Crystal & Symmetry & Case & Method & Remark & Result \\
\hline
MgO & Fm-3m & recoiling Mg atom, bonded to 6 O, 184-atom cell at 0 K, kicked along [-1 -0.15 0.14], 12° from pointing at a bonded neighbour, on a line that passes 0.4 Å from the O atom 2.0 Å ahead, one trajectory after a recoil of 81 eV & r2SCAN molecular dynamics & - & displacement of the primary knock-on atom from its lattice site at 34.13 fs 2.96 angstrom; displacement of the primary knock-on atom from its lattice site at 52.39 fs 3.17 angstrom; displacement of the primary knock-on atom from its lattice site at 76.65 fs 2.99 angstrom; displacement of the primary knock-on atom from its lattice site at 114.34 fs 2.95 angstrom; displacement of the primary knock-on atom from its lattice site at 173.14 fs 3.48 angstrom; displacement of the primary knock-on atom from its lattice site at 257.46 fs 4.37 angstrom \\
non-crystalline In-Zn oxide of metal composition In:Zn = 1:5 & - & In atom (bonded to 6 O; 3.94 Å from the defect) at interstitial H (charge -1; as H on metal; nearest metals Zn at 1.7 Å, Zn at 1.7 Å, In at 2.7 Å, In at 3.0 Å and Zn at 3.0 Å) & LAK on r2SCAN geometries & such values missed their lab check, which had only other elements; a learned potential made the glass; usually not the lowest form at this charge & ¹¹⁵In quadrupolar coupling constant C_Q 145 MHz \\